DFT results

formula  case  theory  remark  closest contact with a surface H atom [Å]  q$_B$(cluster) [e]  Hirshfeld net spin population N↑ − N↓ of the cluster [Bohr magnetons]  adhesion energy relative to the free cluster frozen in its supported geometry (positive = bound) [eV]
Ru_5 on β-Si$_3$N$_4$(10$\bar{1}$0) (4.5 NH$_2$ nm⁻² and 4.5 NH nm⁻²)  lowest flat-lying form  r2SCAN+rVV10  the flat form isn't level  2.04  0.01  3.8  4.03